DFT results

hydroxylated monoclinic ZrO2(-111), with 4.5 bridging OH per nm², after replacing 4.5 OH per nm² by F, removal of one surface atom as ZrF4(g), 1.33 nm² cell | HSE06//r2SCAN+rVV10 (remark: not checked against measurements; an upper bound) | removal energy (at the easiest site found, with any ligands taken from the surface) 6.72 eV
CuCl2(001) slab, reaction Cu* + 2 Cl* + NH3(g) → Cu vacancy + CuCl2(NH3)(g) at a top Cu atom (originally bonded to 4 Cl), in-plane supercell area: 1.67 nm2 | RPBE//r2SCAN+rVV10 (remark: not checked against measurements; a lower magnetic state may exist; its electronic state is in doubt) | overall reaction energy per atom removed 0.41 eV
reaction Ru(acac)3* → Ru(CH3C(O)CHC(CH2)O)(acac)2* + H* on Ru(0001) precovered with 12.6 Si per nm², 1.59 nm² cell, acac: acetylacetonate | harmonic transition-state theory on r2SCAN+rVV10//rev-vdW-DF2 (remark: the same calculation in rev-vdW-DF2 missed its lab check on clean surfaces' barriers; the surface itself rearranges; an adsorbed state may be short-lived; the layer has a lower arrangement that the search missed; the barrier may be far too high, as the path may not begin at the reactant's lowest pose; the layer rearranges into a lower form than its reference; the search may have missed a lower arrangement of the layer; only an estimate, as no saddle converged; may be too fast, as any rise to the separated fragments isn't counted) | log10 of the forward rate constant in s⁻¹ (200 °C) 12.4 | log10 of the forward rate constant in s⁻¹ (300 °C) 12.1 | log10 of the forward rate constant in s⁻¹ (400 °C) 11.9
Mo(cyclo[CCHCHCHCHCH])(C6H6) adsorbed on Mo(110) | optB88-vdW//rev-vdW-DF2 (remark: the same calculation in rev-vdW-DF2 missed its lab check) | formation energy (against Mo(s), CH4(g) and H2(g)) 9.50 eV
Si(110) surface with Cl termination, reaction GeH2(g) + Cl* → GeH2Cl* (insertion in a surface bond) at a surface Si atom, 1.25 nm² simulation cell | transition-state theory on ωB97M-V//r2SCAN+rVV10 (remark: not checked against measurements; includes the strain of a crowded layer) | log10 of the rate constant of crossing the barrier in s⁻¹ (from the adsorbed state, 800 °C) 7.3 | log10 of the rate constant of crossing the barrier in s⁻¹ (from the adsorbed state, 1000 °C) 7.8
amorphous Ta2O5 with 4.7 OH per nm², inhibitor layer of aniline (bound by aniline + OH* → C6H6N* + H2O), 1.27 nm² cell, 0.8 molecules per nm² | r2SCAN+rVV10 (remark: one patch of a glass that a learned potential made; the slab has a lower form) | mean length of the N-Ta bonds to the surface 2.09 Å | mean Bader charge of a molecule's largest adsorbed fragment -0.56 e | change in the cell's dipole moment from the uninhibited surface (positive if its positive end points outward) -0.19 e Å
zirconium (#194), (0001) intrinsic stacking fault of type I2 with an N interstitial | RPBE on r2SCAN geometries (remark: not checked against measurements) | segregation energy (on the lowest site in the fault, negative if bound) 0.000 eV
the product complex of the gas-phase ligand exchange Rh(acac)(cod) + BH3 → RhH(cod) + BH2OC(CH3)(CHC(CH3)(O)), singlet; acac: acetylacetonate, cod: 1,5-cyclooctadiene | r2SCAN-D4//ωB97X-D3(BJ) (remark: not checked against measurements) | enthalpy at 298 K relative to the separated reactants -121.0 kJ/mol
tantalum iridium tetratelluride (#31), crystal structure from r²SCAN, cell edges a, b, c in order of increasing length | r2SCAN + Boltzmann transport with a constant relaxation time (remark: this method missed its lab check on Hall coefficients for a constant mean free path; without dispersion, so weakly bound layers or chains may lie too far apart; its Fermi surface is small, so slight doping could change this greatly; a component's sign depends on the scattering that is assumed; so anisotropic that a polycrystal's value can lie far from the mean) | ordinary weak-field Hall coefficient at 295 K (negative if electron-like) (field along a) 678 ×10⁻¹⁰ m³/C | ordinary weak-field Hall coefficient at 295 K (negative if electron-like) (field along b) 347 ×10⁻¹⁰ m³/C | ordinary weak-field Hall coefficient at 295 K (negative if electron-like) (field along c) 21.2 ×10⁻¹⁰ m³/C | ordinary weak-field Hall coefficient at 295 K (negative if electron-like) (averaged over directions) 349 ×10⁻¹⁰ m³/C
gaseous CF3COMe, name: 1,1,1-trifluoroacetone | ωB97M-V//ωB97X-D3(BJ) | O 2p share of the orbital emptied by vertical ionization 67 % | C 2p share of the orbital emptied by vertical ionization 18 % | F 2p share of the orbital emptied by vertical ionization 7 % | C 2s share of the orbital emptied by vertical ionization 4 % | root-mean-square radius of the orbital emptied by vertical ionization 1.4 Å
H_i in a-In-Ga-Zn-O (In:Ga:Zn = 5:1:3), realization no. 3 of the 168-atom cell | DFT-r2SCAN (remark: a learned potential made the glass; not checked against measurements; the RPA puts such levels lower in energy; the trap may ionise in a larger cell) | transition level below conduction band (+1/-1, between each charge's most stable site) -1.13 eV
bare RuAl(110), surface Ru atom (bonded to H, 6 Al and 4 Ru, and to Si of the adsorbate; 0.1 Å above the adsorbate-free surface's top heavy atom; one of 2 alike) beside reacted SiH4 (split into SiH2 (on Ru) and 2 × H (on Ru)), coverage 1.00 per nm² | r2SCAN ΔSCF on r2SCAN+rVV10 geometries (remark: its lab check passed, but had no case like this; other products may be lower) | core-level Ru 3d5/2 binding-energy shift (relative to the substrate's own line) 0.27 eV | initial-state part of the Ru 3d5/2 shift (relative to the substrate's own line) 0.20 eV | final-state (screening) part of the Ru 3d5/2 shift (relative to the substrate's own line) 0.07 eV
gaseous RuCl3Br, name: bromotrichlororuthenium | B2GP-PLYP-D3(BJ)//ωB97X-D3(BJ) (remark: not checked against measurements; a ground state's spin is unsure) | vertical ionization energy 9.12 eV | adiabatic ionization energy 9.13 eV | adiabatic electron affinity 3.82 eV
two-atom system of uncharged Ge and Cs in free space, lowest state found, referenced to the free atoms | scalar-relativistic CCSD(T) (remark: not checked against measurements) | interaction energy (0.7 Å apart) 848.5 eV | interaction energy (0.8 Å apart) 515.6 eV | interaction energy (0.9 Å apart) 319.0 eV | interaction energy (1 Å apart) 205.0 eV | interaction energy (1.1 Å apart) 136.8 eV | interaction energy (1.2 Å apart) 93.57 eV
CH3CH2CH3* dissociation into CH3CHCH3* and H* on the Si-terminated C49-TiSi2(021) surface (a < c < b) | optB88-vdW//rev-vdW-DF2 (remark: not checked against measurements) | reaction energy (each species adsorbed separately) -0.29 eV
an isolated pair of neutral Ti and Rb atoms, lowest electronic state found, spin-unrestricted | scalar-relativistic r2SCAN | expectation value of S² (1.2 Å apart) 3.76 | expectation value of S² (1.3 Å apart) 3.76 | expectation value of S² (1.4 Å apart) 3.76 | expectation value of S² (1.5 Å apart) 3.76 | expectation value of S² (1.6 Å apart) 3.77 | expectation value of S² (1.8 Å apart) 3.78